Simulation summary

adsorbate-free (111) surface of CoSi2 with Si/Co/Si as its top three atomic layers, surface Co atom (bonded to 7 Si, and to C of the adsorbate; 0.3 Å below the adsorbate-free surface's top heavy atom) beside intact adsorbed W(CO)6, adsorption density 0.91 nm⁻²
functional: RPBE ΔSCF on r2SCAN+rVV10 geometries
remark: its lab check passed, but had no case like this; partly dissociated, with a bond stretched by over 18%; at best metastable, as a reacted form is lower
XPS chemical shift of Co 2p3/2 from the substrate component: 0.49 eV

clean Co(0001), surface Co atom (bonded to 9 Co, and to Cl of the adsorbate; 0.1 Å above the adsorbate-free surface's top heavy atom; one of 3 alike) beside reacted AlMe2Cl (split into CH3Al (on Co), CH3 (on Co) and Cl (on Co)), adsorption density 1.19 nm⁻²
functional: PBEsol ΔSCF on r2SCAN+rVV10 geometries
remark: its lab check passed, but had no case like this; other products may be lower; about the mean of a spin-split line
XPS chemical shift of Co 2p3/2 from the substrate component: -0.20 eV